First-principles data

compound	space group	functional	result
orthorhombic Hg3SeS2 (010)	Pnma, orthorhombic	r2SCAN+rVV10	ionization potential (IP) 5.5 eV
monoclinic CsCuHfTe3	P21/m, monoclinic	r2SCAN+rVV10	total magnetic moment per atom 0.0 μ_B/atom
monoclinic Ge5P12S5	Pm, monoclinic	r2SCAN+rVV10	total magnetic moment per atom 0.0 μ_B/atom
rhombohedral Na2PtAl3O6	R-3m, rhombohedral	r²SCAN	total magnetic moment per atom 0.0 μ_B/atom